{"compound": "intermetallic RhZn8", "space_group": "I4/mmm, #139", "method": "r2SCAN-L", "remark": "doubtful: it includes the strain energy of another functional's geometry", "formation energy from the elements [eV atom⁻¹]": -0.12}
{"compound": "LiLuTe2", "space_group": "R-3m", "method": "r2SCAN", "formation energy from the elements [eV atom⁻¹]": -1.46}
{"compound": "Nb2RuAl3", "space_group": "P63/mmc", "method": "HSE06", "remark": "doubtful: it includes the strain energy of another functional's geometry", "formation energy from the elements [eV atom⁻¹]": -0.57}
{"compound": "intermetallic CaLa2Zn", "space_group": "Immm, #71", "method": "mBEEF", "remark": "doubtful: it includes the strain energy of another functional's geometry", "formation energy from the elements [eV atom⁻¹]": -0.11}